Simulation summary

Task: estimate the HSE06 result for LaAg$_2$Al$_2$ (I4/mmm) (+1.5% equibiaxial strain in (110), other strain components zero).
Answer: lowest ω$_{opt}$(Γ) (< 0 if imaginary) 56.97 cm-1